Computed values

Zr2Ga3 intermetallic [Fdd2, no. 43] | r²SCAN, from the Fermi surface | mean free-carrier plasma frequency ω_pl: 3.31 eV
SbBr3 [P6_3/mmc, no. 194] | r²SCAN+D4 | m*_DOS,e: 5.10 m₀ | minimum CB to CB+1 separation ΔE_min around the CBM: 0.00 eV | m*_e along the lightest axis: 0.36 m₀ | effective electron mass m_n* in the direction of largest mass: 26.89 m₀ | energy separation to the next conduction band at the CBM: 0.27 eV | hole density-of-states effective mass: 3.13 m₀
silver antimonide Ag3Sb [Pmm2, no. 25] | DFT (r2SCAN) | ρ: 9.38 g/cm3 | energy relative to the most stable decomposition products: 115 meV atom⁻¹ | cohesive energy of the solid: 2.67 eV atom⁻¹ | density of states at the Fermi energy: 0.28 per eV per atom [expt.: density = 9.75 g/cm³ (dyscrasite, calculated from X-ray cell)]
K3Ag3As2 [R-3m] | r²SCAN+rVV10 | ρ: 4.56 g/cm3 | energy relative to the most stable decomposition products: -31 meV atom⁻¹ | cohesive energy of the solid: 2.72 eV atom⁻¹
zinc zirconium telluride ZnZrTe [P4/nmm, no. 129] | r²SCAN+D4 | volume: 21.8 Å³ per atom
NaAgF4 [C2/m] | hybrid DFT (HSE06) | calculated direct band gap: 3.75 eV
rubidium tin fluoride RbSnF3 [P2_1/m, no. 11] | hybrid DFT (HSE06) | calculated bandgap: 4.61 eV
molybdenum boride Mo3B4 [Immm, no. 71] | r²SCAN, from the Fermi surface | mean free-carrier plasma frequency ω_pl: 5.96 eV
InSb2Se4Br [C2/m, no. 12] | r²SCAN+rVV10 | hole effective mass in the heaviest direction: 1.99 m₀ | splitting between the top two valence bands at the VBM: 0.39 eV | minimum CB to CB+1 separation ΔE_min around the CBM: 0.13 eV | smallest separation ΔE_min to the next band for near-edge hole states: 0.08 eV | mean effective mass m* of the heavier charge carrier: 0.80 m₀
silver titanium oxide Ag2TiO3 [C2/m, no. 12] | DFT (r2SCAN) | magnetic moment: 0.00 μ_B/atom
ReZn intermetallic [P6_3/mmc, no. 194] | DFT (r2SCAN) | formation energy: 0.10 eV atom⁻¹
HfOs [Pm-3m] | DFT (PBEsol) | phonon-limited resistivity along the most conductive direction at 300 K, including spin-orbit coupling: 4.10 micro-ohm cm | maximum-to-minimum directional resistivity ratio including the spin-orbit interaction: 1 | phonon-limited resistivity at 77 K from the Ziman formula, including spin-orbit coupling: 0.61 micro-ohm cm | phonon-limited temperature coefficient of resistivity α (300 K, SOC included): 0.36 % per K | τ_Drude (300 K, SOC): 67.2 fs | Drude plasma frequency ω_p from PBEsol with SOC: 4.21 eV
magnesium tin antimonide Mg5SnSb2 [R-3m, no. 166] | r²SCAN+rVV10 | calculated bandgap: 0.21 eV
Ca2Pd2Al intermetallic [Immm, no. 71] | DFT (r2SCAN) | ρ: 4.89 g/cm3 | energy relative to the most stable decomposition products: 12 meV atom⁻¹ | cohesive energy of the solid: 3.97 eV atom⁻¹ | density of states at the Fermi energy: 0.41 per eV per atom
Cs2Au [Cmcm] | r²SCAN, from the optical spectrum | free-carrier plasma frequency ω_p: 2.01 eV
PbBrCl [Pnma, no. 62] | r²SCAN+rVV10 | ρ: 6.58 g/cm3 | cohesive energy of the solid: 3.24 eV atom⁻¹